oxygen vacancy (V_O) in amorphous indium gallium zinc oxide with In:Ga:Zn = 1:4:1, 174-atom sample no. 8, Fermi level at the conduction band minimum, against ½O2 / DD-PBE0 (remark: a learned potential made the glass; not checked against measurements) / E_f at the most stable site (q = +2): 3.83 eV / E_f at the most stable site (q = 0): 2.71 eV
w-AlN:(Hf,C) with Hf substituting 4.17% of cations and C substituting 4.17% of anions, stress-free, one quasi-random Al46Hf2C2N46 cell / r2SCAN+rVV10 / density (ρ): 3.704 g/cm^3 / effective frequency of polar phonons polarized perpendicular to c: 668 cm^-1 / effective polar phonon frequency along c: 545 cm^-1